Simulation summary

Ga2AlN3 (Cmc2_1) / r2SCANh / magnetic moment 0.0 μB/atom
CuBSeS (Cc) / hybrid DFT (HSE06) / calculated least direct gap 2.37 eV / calculated band gap with spin-orbit coupling 2.36 eV
Ba2LuSbO6 (Fm-3m) / r2SCAN0 / static dielectric constant 18
Co6H (P-31m) / DFT (r2SCAN) / bulk modulus 217 GPa
BiZrO4 (P-1) / Boltzmann equation in r2SCAN / share of the lattice thermal conductivity that is tunnelling between modes at 300 K by the Boltzmann equation in r2SCAN 23.45 % / ratio of the best direction's lattice thermal conductivity to the worst's at 300 K by the Boltzmann equation in r2SCAN 1.18 / lattice thermal conductivity in r2SCAN at 300 K in the worst direction 2.13 W/(m K) / mean width of the phonons, as a share of their frequency, at 300 K by the Boltzmann equation in r2SCAN 3.16 % / mean lattice thermal conductivity at 300 K by the Boltzmann equation in r2SCAN 2.35 W/(m K)
Tm3CrO6 (R-3) / DFT (r2SCAN) (remark: without scattering by spins) / lattice thermal conductivity along a at 300 K by the Boltzmann equation in r2SCAN 15.22 W/(m K) / lattice thermal conductivity along b at 300 K by the Boltzmann equation in r2SCAN 15.22 W/(m K) / lattice thermal conductivity along c at 300 K by the Boltzmann equation in r2SCAN 12.61 W/(m K) / mean lattice thermal conductivity with one isotope of each element at 300 K by the Boltzmann equation in r2SCAN 14.35 W/(m K) / lattice thermal conductivity in its best direction at 300 K by the Boltzmann equation in r2SCAN 15.22 W/(m K)
Cu2ZnGeSe4 (I-4) / DFT (r2SCAN) / formation energy -0.4 eV/atom
ZrTeS (P-3m1), temperature: 300 / Boltzmann equation in r2SCAN+rVV10 / mean width of the phonons, as a share of their frequency, in r2SCAN with dispersion forces at 300 K 2.8 % / share of the lattice thermal conductivity that is tunnelling between modes at 300 K by the Boltzmann equation in r2SCAN 1.10 %
Hf2CoCuGe2 (P2_1/m) / DFT (r2SCAN) / magnetic moment 0.0 μB/atom
silver aluminum telluride (I-42d) / DFT (r2SCAN) / lattice thermal conductivity along a at 300 K by the Boltzmann equation in r2SCAN 1.67 W/(m K) / lattice thermal conductivity along b at 300 K by the Boltzmann equation in r2SCAN 1.67 W/(m K) / lattice thermal conductivity along c at 300 K by the Boltzmann equation in r2SCAN 1.59 W/(m K) / free path beyond which half of the heat is carried at 300 K by the Boltzmann equation in r2SCAN 68.8 nm / mean lattice thermal conductivity with one isotope of each element at 300 K by the Boltzmann equation in r2SCAN 1.65 W/(m K) / share of the heat-carrying phonons' scattering that is by four-phonon collisions at 300 K by the Boltzmann equation in r2SCAN 23.5 %
Cd5SeS4 (R3m) / derived from AMSET without the carriers' screening of phonons (r2SCAN's bands fitted to HSE06's, with spin-orbit coupling), and from the phonons' Boltzmann equation (r2SCAN+rVV10) / peak figure of merit with electrons at 600 K for the lattice scaled from 300 K 0.083
Ag2PbF8 (C2/m) / hybrid DFT (HSE06) / calculated band gap 2.2 eV
V12CrSi3 (Pmmm), (100)-oriented surface / DFT (r2SCAN) / surface energy 2.6 J/m2
Gd3ScO6 (Ia-3) / DFT (r2SCAN) / largest atomic moment 6.85 μB / magnetisation 0.00 T / lead of parallel spins over the best other order -5 meV per magnetic atom
SrGa2Se2S2 (Fddd), (001)-oriented surface / r2SCAN+rVV10 (remark: may be polar) / surface energy 1.1 J/m2
zinc orthostannate (P4_122), (100)-oriented surface / r2SCAN+rVV10 / surface energy 1.4 J/m2
olivine-type CaYGaO4 (Pnma) / DFT (r2SCAN) / mean linear thermal expansion at 300 K in the full quasi-harmonic approximation by r2SCAN 6.4 10⁻⁶/K / share of the positive part of the expansion at 300 K that modes with a negative Grüneisen parameter cancel, by r2SCAN 6 %
Sc7As2Te2 (Imm2) / r2SCAN+rVV10 / bulk modulus 82 GPa
BaY2Se4 (Pnma) / DD-RSH-CAM with spin-orbit coupling / calculated excess of the least direct gap over the band gap by DD-RSH-CAM 0.00 eV
Bi3OS3 (P6_3/m) / r2SCAN+rVV10 / formation energy -0.5 eV/atom
SnNbSe2 (P-6m2) / r2SCAN+rVV10 / formation energy -0.8 eV/atom
Hg2CdZnS4 (I-42m) / PBEsol, with the gap widened to HSE06's / electronic permittivity with the gap widened to HSE06's 6.9 / static permittivity with the gap widened to HSE06's 14.6
Co3Ni7 (C2/m) / r2SCAN, at 300 K with vibrations / volume at 300 K with vibrations by r2SCAN 10.71 Å³ per atom
Ca2PF (Pnma) / DFT (r2SCAN) / volume 21 Å³/atom
LaRhSn (P-62m) / DFT (r2SCAN) / bulk modulus 100 GPa
PbSb2O6-type strontium metaantimonate / r2SCANh / static dielectric constant 8
cobalt phosphoselenide (Pbca) / hybrid DFT (HSE06) / calculated least direct gap 1.78 eV
Li2BaMnV2O8 (P-3) / r2SCAN+U / free path beyond which half of the heat is carried at 300 K by the Boltzmann equation in r2SCAN+U 22.5 nm / share of the heat-carrying phonons' scattering that is by four-phonon collisions at 300 K by the Boltzmann equation in r2SCAN+U 9.0 %
Magnéli phase tetratitanium heptoxide / r2SCAN+DMFT at 600 K with no U on the anions, paramagnetic, from the conductivity under 0.5 eV / plasma energy of the conductivity under 0.5 eV by DMFT 2.01 eV
ZrAl3-type MnPd3, (114)-oriented surface / DFT (r2SCAN) / work function 4.8 eV
In7AlP8 (F-43m) / Boltzmann equation in r2SCAN+rVV10 / ratio of the best direction's lattice thermal conductivity to the worst's at 300 K by the Boltzmann equation in r2SCAN 1.00 / lattice thermal conductivity in its worst direction at 300 K by the Boltzmann equation in r2SCAN 35.34 W/(m K) / mean width of the phonons, as a share of their frequency, at 300 K by the Boltzmann equation in r2SCAN 0.40 % / mean lattice thermal conductivity at 300 K by the Boltzmann equation in r2SCAN 35.34 W/(m K) / mean lattice thermal conductivity in r2SCAN with dispersion forces at 300 K in grains of 20 nm 3.23 W/(m K)
CaTm2Te4 (P2/m) / DFT (r2SCAN) / shear modulus 24 GPa / Young's modulus 60 GPa